Simulation summary

am-InGaZnO4, O atom (bonded to 2 In and 1 Ga; 2.21 Å from the defect) at an O vacancy holding two H (charge 0; as two H on metals; the missing O was bonded to 3 In and 1 Zn; nearest metals In at 1.8 Å, Zn at 2.0 Å, In at 2.2 Å, In at 2.6 Å and Ga at 3.5 Å) by DFT (r2SCAN) (remark: such values missed their lab check; a learned potential made the glass; includes a lasting rearrangement of the glass) => quadrupole coupling C_Q of ¹⁷O 6.54 MHz, field-gradient asymmetry η 0.07